Calculated properties

Calculations on O vacancy near the amorphous SiO2/amorphous InGaZnO4 interface (model 2) (3.2 Å deep in a-InGaZnO4, measured from interface 1) with HSE (remark: one site in one model; a metastable level; the glass itself may hold the carrier; this method missed its lab check) yield a thermodynamic transition level ε(+1/0) relative to the valence band maximum of amorphous InGaZnO4 of 1.99 eV.